crystal & system & functional & remark & uptake rate ratio, Ru(0001) versus fluorinated SiO2 (log10), at 150 °C & uptake rate ratio, Ru(0001) versus fluorinated SiO2 (log10), at 250 °C & uptake rate ratio, Ru(0001) versus fluorinated SiO2 (log10), at 350 °C \\
\hline
clean Ru(0001) against amorphous SiO2 bearing 4.1 F/nm² & initial uptake of (1-ethyl-1,4-cyclohexadiene)(ethylbenzene)ruthenium with no inhibitor, precursor pressure at the surface 10 Pa & transition-state theory on r2SCAN+rVV10 (no better than guessing on published processes) & this method missed its lab check on sticking probabilities; first steps on ideal surfaces, not a film's selectivity; one patch of a glass that a learned potential made; the slab has a lower form; this approach missed its lab check on selectivity; uptake on Ru(0001) may be too high; uptake on fluorinated SiO2 is rough & 33.1 & 26.5 & 22.0 \\